WRh₃ (P6₃/mmc), substitutional strontium on the rhodium site, doped with 5.56% strontium; r2SCAN; density of states within about 0.4 eV of the Fermi energy 0.737 states/eV per atom
LaFeSi3 (I4mm), (100) surface, 8.3 Å film; LDA (remark: doubtful: it includes the strain energy of another functional's geometry); surface energy σ 1.6 J/m2
BiBO₃ (bismuth orthoborate) (P2₁/c), substitutional arsenic on the bismuth site, substitution level 1/8; HSE06; length of lattice vector a 6.632 Å; lattice parameter b 5.089 Å; lattice constant c 8.389 Å; average bond length at the dopant site (6 nearest neighbors) 2.348 Å; ΔV/V (per-atom volumes) 0.439 %
AgCuInGaSe₄ (I4̄), substitutional thallium on the indium site, substitution level 1/4; LDA (remark: doubtful: it includes the strain energy of another functional's geometry); substitutional energy 0.9 eV
SrScSb (P4/nmm), substitutional magnesium on the scandium site, substitution level 1/8; PBEsol; density of states within about 0.4 eV of the Fermi energy 1.175 states/eV per atom
RuCo4Ni2 (I4mm), (100) surface, 3.8 Å film; PBEsol+SOC; net spin moment 1.2 μB per atom
TiMnGaC (P-6m2); HSE06; density of states within about 0.4 eV of the Fermi energy 0.411 states/eV per atom; spin polarisation of the electronic states near the Fermi level 38.15 %; largest on-site spin moment 3.030 μB
Ta₇Ir₆ (R3̄m); HSE03; calculated bandgap 0.0 eV
In4Ga2As3Sb3 (P3m1), Sn substituting for In (site 4 of 4), 1 in 12; PBEsol; calculated occupied-unoccupied gap 0.000 eV
Ca₄Au₂Ge (R3̄m); r2SCAN+rVV10; density of states within about 0.2 eV of the Fermi energy 0.290 states/eV per atom
ZrTiZn₄Al₁₀ (P1̄); BEEF-vdW; calculated bandgap 0.0 eV
Zn7HgSe2Te4S2 (P1); Stillinger-Weber (force field); polycrystalline shear wave velocity 2.296 km s⁻¹; θ_D^el 260.3 K
Ca₂RhIn₃ (P6₃/mmc), (101̄0) slab, d_slab = 10.2 Å; HSE06; density of states within about 0.2 eV of the Fermi energy 0.487 states/eV per atom
MgScAu2Si2 (Amm2), Sn substituting for Si, 1 in 8; mBEEF; density of states within about 0.4 eV of the Fermi energy 0.303 states/eV per atom
Y₂NiZnO₆ (R3̄), (112̄0) slab, d_slab = 10.9 Å; HSE06; calculated E_g (direct) 2.163 eV
Sc₄NS (C2/m), (010) slab, d_slab = 10.0 Å; HSE06; calculated bandgap 0.0 eV